Simulation summary

| compound | symmetry | case | theory | computed energy gap [eV] |
|---|---|---|---|---|
| MnFe2 intermetallic | #164 | +0.75% (10-10) biaxial strain | PBE | 0.00 |
| Ti2VC2N | #164 | - | PBEsol | 0.00 |
| Co2Al5 intermetallic | #12 | - | PBE | 0.00 |
| WTeMoO9 | #156 | shear strain of +4.5% between the [0001] and [1-100] directions | PBEsol | 1.44 |